Computed values

r2SCAN run on orthorhombic Sc2Sn in Pnma finished: total magnetic moment per atom = 0.6 μB per atom
r²SCAN+U run on triclinic Fe7(BF4)2F18 in P-1 finished: mean atomic volume = 13 Å³ per atom
r2SCAN run on hexagonal Pt3Zn5Sn2 in P6_3/mmc finished: mean atomic volume = 17 Å³ per atom
r2SCAN run on tetragonal SrFe4Si2P2 in P4/mmm finished: maximum on-site magnetic moment = 2.61 μB, magnetic polarization J = 0.00 T, absolute spin polarisation at the Fermi level = 0.00 %, lowest energy among non-FM spin configurations, referenced to FM = -132 meV per magnetic atom
r2SCAN run on triclinic Au5BO4 in P1 finished: formation energy per atom = -0.6 eV per atom
r2SCAN run on monoclinic Nb8Si in C2/m finished: mass density = 8.11 g/cm^3, formation energy with respect to competing phases = 4 meV/atom, cohesive energy = 6.45 eV per atom, total DOS at the Fermi energy = 0.94 per eV per atom
r2SCAN run on MgCrP in R-3m finished: formation energy per atom = -0.4 eV per atom
an optimally tuned hybrid with spin-orbit coupling run on tetragonal Na14LaTcSi4O20 in I-4 finished: calculated bandgap = 3.7 eV
r2SCAN run on monoclinic NaBaBO3 in C2/m finished: calculated bandgap = 4.5 eV
r²SCAN+rVV10 run on orthorhombic Mg3SnP2Se2 in Pmc2_1 finished: mean atomic volume = 25 Å³ per atom
r2SCAN run on rhombohedral Lu10Mo3Fe15CoAl in R3m finished: mass density = 10.03 g/cm^3, formation energy with respect to competing phases = 34 meV/atom, cohesive energy = 4.68 eV per atom, total DOS at the Fermi energy = 0.67 per eV per atom
HSE06 with spin-orbit coupling run on cubic Ga8PbAs6Te in F-43m finished: HSE06+SOC band gap = 0.00 eV, E_inv (HSE06, negative for inverted bands) = -0.42 eV
PBEsol+DMFT at 600 K with a fixed double counting run on rhombohedral NbCr2C2 in R-3m, double counting: fixed, bands: pbesol, kelvin: 600 finished: magnetic-ion share of the DMFT DOS at the gap edge where that share is smaller (0 if gapless or if a wide band sets the gap) = 0.00 %
r2SCAN run on triclinic Cu5NbO4 in P-1 finished: mass density = 6.19 g/cm^3, formation energy with respect to competing phases = 75 meV/atom, cohesive energy = 4.89 eV per atom, total DOS at the Fermi energy = 0.02 per eV per atom
r2SCAN run on orthorhombic VNiSi in Pnma, (101) face finished: vacuum work function = 4.2 eV
r²SCAN+rVV10 run on Ir3Pt2P2 in P4/nmm finished: total magnetic moment per atom = 0.0 μB per atom
r2SCAN run on Cr5AlC4 in P63/mmc finished: shear modulus G = 90 GPa, tensile modulus = 231 GPa
r2SCAN run on cubic TiV3Ru8SnGe3 in Pm-3m finished: maximum on-site magnetic moment = 1.07 μB, magnetic polarization J = 0.16 T, absolute spin polarisation at the Fermi level = 96 %, lowest energy among non-FM spin configurations, referenced to FM = 4 meV per magnetic atom
r2SCAN run on WGaSi in Cmce finished: mean atomic volume = 15 Å³ per atom
r²SCAN+U run on tetragonal SrCuCrF6 in I4/mmm finished: mean atomic volume = 14 Å³ per atom
PET-MAD run on fluorite-type PtAl2, (111) face finished: non-dissociative H2O adsorption energy for structures optimised and evaluated with a machine-learning interatomic potential = -0.75 eV
r2SCAN run on triclinic V12O29 in P1 finished: mean atomic volume = 12 Å³ per atom
r2SCAN run on orthorhombic BeCN2 in Pca2_1 finished: incompressibility = 93 GPa
PET-MAD, harmonic, on a structure that the potential relaxed and DFT didn't run on orthorhombic Sr3SnOSe4 in Pca2_1 finished: frequency of the softest zone-centre optic mode with a machine-learning interatomic potential (negative when imaginary) = 39 cm^-1, maximum phonon frequency at Γ from a machine-learned interatomic potential (no NAC) = 615 cm^-1, phonon ω_min over cell-doubling q (ML potential, < 0 if imaginary) = 26 cm^-1, largest imaginary phonon frequency from a machine-learning potential (given as negative, 0 if none) = 0 cm^-1, phonon ω_max (MLIP) = 617 cm^-1, mean phonon frequency ⟨ω⟩ (MLIP) = 151 cm^-1